Calculations on Au6Cu [#139] with PET-OMat-S (machine-learned potential) (remark: doubtful: the cells may differ in a second way, such as a distortion that only some of them made, so their differences needn't come from the stated change) yield a G_VRH of 9.80 GPa, a Young's modulus E in the Hill approximation of 28.68 GPa and a maximum phonon frequency at Γ (simulation cell) of 183.0 1/cm.
With DFT-LDA, we obtain for Sc4S [#166] an average DOS within approximately ±0.4 eV of the Fermi level of 1.403 states/eV per atom.
Calculations on the (10-11) surface of Pd3S2 [#155] (film thickness 13.1 Å) with PET-MAD-S 1.6 (machine-learned potential) yield an E_surf of 0.6 J/m².
Calculations on the (010) surface of MgZnGa [#12] (film thickness 8.5 Å) with DFT-LDA yield a work function φ of 4.5 eV.
With WC, we obtain for V_Al^{0} (next to 1 As and 3 P) in ordered Ga0.25Al0.75P0.5As0.5 [#156] (simulation box of 32 atoms) (remark: doubtful: the moment doesn't fit the electron count, so bands are partly filled on this k-mesh) a M_tot per cell of 0.757 Bohr magnetons and a maximum atom-resolved spin moment of 0.068 Bohr magnetons.
With r2SCAN meta-GGA, we obtain for Cd4LaLi [#51] an atomic volume of 23 Å3/atom.
With GW (G0W0 from r2SCAN), we obtain for Ga4Al2PAs5 [#146] a calculated maximum gap around the Fermi energy of 1.720 eV and a calculated E_LUMO − E_HOMO of 1.720 eV.
Calculations on V_S^{0} in ordered HgS0.5Se0.5 [#122] (32 atoms per supercell, pure elements as reference) with AM05 (remark: doubtful: it includes the strain energy of another functional's geometry) yield an energy of formation of 3.5 eV.
Calculations on Cd_Al (site 2 of 7) in Al7P3As4 [#160] (sublattice concentration 1/21) with r2SCAN+D3(BJ) (remark: doubtful) yield an energy of substitution of 1.9 eV.
Calculations on SrYAgSSe2 [#63] with DFT (PBEsol) yield a calculated bandgap energy of 1.3 eV.
With r2SCAN meta-GGA, we obtain for a neutral Rh vacancy in La2Rh2Pd4B [P4/mmm] (36-atom cell, from the pure elements) (remark: doubtful) an energy of formation of 1.5 eV.
With r2SCAN meta-GGA, we obtain for the (110) surface of CaAg2TeSe4 [#74] (film thickness 11.3 Å) an E_surf of 0.3 J/m².
Calculations on Al_Ag^{0} in Mg3Ag2Al7 [#166] (48 atoms per supercell, pure elements as reference) with DFT-LDA (remark: doubtful: it includes the strain energy of another functional's geometry) yield an energy of formation of 0.8 eV.
Calculations on ordered W0.5Mo0.5S1.5Te0.5 [#8] with r2SCAN meta-GGA yield an average electron effective mass of 0.56 m_0.
With r2SCAN meta-GGA, we obtain for TiWPt2Si4 [#10] a calculated bandgap energy of 0.0 eV.
With rVV10, we obtain for Ta2Nb2MoSe10 [Cm] an average DOS within approximately ±0.4 eV of the Fermi level of 0.602 states/eV per atom.
With WC, we obtain for the (001) surface of YZr5Zn6 [Immm] (14.1 Å film) a work function φ of 3.3 eV.
Calculations on Se_S (4-fold site) in Ta9Ni2S6 [#189] (8.33% Se-doped) with HSE06 hybrid DFT yield an average DOS within approximately ±0.4 eV of the Fermi level of 0.311 states/eV per atom.
Calculations on TaTi2Nb12 [I4/m] with r2SCAN meta-GGA yield a ρ of 8.615 g/cm^3, an average nearest-neighbor distance of 2.817 angstrom, a cell length a of 7.356 angstrom, a c-axis lattice parameter of 9.913 angstrom, an average distance from Ti to its 14 nearest neighbors of 3.045 angstrom and an average distance from Ta to its 14 nearest neighbors of 3.049 angstrom.
With DFT (PBEsol), we obtain for Fe_Co^{0} (14-fold site) in FeCoAl [#156] (36 atoms per supercell, pure elements as reference) an energy of formation of 0.4 eV.
With rSCAN, we obtain for the (11-20) surface of ordered Al0.5Ga0.5N [#156] (film thickness 6.3 Å) an electron affinity (EA) of 3.5 eV.
Calculations on F_i^{0} in GeBiTe3 [#2] (simulation box of 30 atoms) with rVV10 yield a maximum atomic displacement in the host lattice of 0.832 angstrom.
With HSE06 hybrid DFT, we obtain for CaNb2IrPt [Fmm2] (remark: doubtful: the cell and its end members may not have kept one structure) a mixing enthalpy with respect to I4/mmm CaNb2Ir2 and I4/mmm CaNb2Pt2 of -13.81 meV per atom.
Calculations on Cl_Pd^{0} in K2PdF3Cl [#38] (simulation box of 28 atoms) with DFT (PBEsol) yield a calculated maximum gap around the Fermi energy of 1.524 eV and a calculated E_LUMO − E_HOMO of 0.000 eV.
With HSE06+D3(BJ), we obtain for TiVSn2S8 [#10] (remark: doubtful) a calculated bandgap energy of 0.5 eV.
Calculations on Hf_Co in cubic Laves phase TiCo2 (sublattice concentration 1/16) with HSE06 hybrid DFT yield an energy of substitution of 0.0 eV.
Calculations on Hf2TiRu4Al [Pmmm] with r2SCAN meta-GGA yield an average distance from Ti to its 8 nearest neighbors of 2.704 angstrom.
Calculations on Al_Sn (site 1 of 2) in MgPbSnS3 [#156] (sublattice concentration 1/8) with DFT-LDA yield an energy of substitution of -0.5 eV.
With PET-OMat-S (machine-learned potential), we obtain for Au_Sr^{0} in Sr2CoAuN [#123] (30 atoms per supercell, pure elements as reference) an energy of formation of 2.1 eV.
Calculations on La4Ag6CuNi [#42] with MACE-MPA-0 (machine-learned potential) yield a formation enthalpy of -0.3 eV/atom.
With r2SCAN meta-GGA, we obtain for the (10-10) surface of Ca3Pd2In3Ge [#189] (film thickness 6.6 Å) a calculated bandgap energy of 0.0 eV.
Calculations on Al_In (site 1 of 4) in ordered InTe0.5Se0.25S0.25 [#160] (sublattice concentration 1/16) with HSE06+D3(BJ) (remark: doubtful: it includes the strain energy of another functional's geometry) yield an energy of substitution of -0.2 eV.